Compound  Space group  System  Method  Result
ZrNb2N3  Immm  +1.2% biaxial strain in the (100) plane  PET-OMat-S (machine-learned potential)  volume 11.6 Å³/atom
ordered Zr0.5Ti0.5SnS4  P2/m, no. 10  on the lattice of ZrTiSn2Se8  r²SCAN+rVV10  density of states within about 0.4 eV of the Fermi level 0.119 states/eV per atom